Simulation summary

According to DFT-r2SCAN, LiRh2In in Fm-3m has a total magnetic moment per atom of 0.00 Bohr magnetons per atom.
At the DFT-r2SCAN level, InAlP2 in Pmc21 shows a total magnetic moment per atom of 0.00 Bohr magnetons per atom.
According to r2SCAN+U, Fe4F13 in P4/mmm has a total magnetic moment per atom of 0.00 Bohr magnetons per atom.
According to DFT-r2SCAN, BiAsTeS2 in P21/c has a total magnetic moment per atom of 0.00 Bohr magnetons per atom.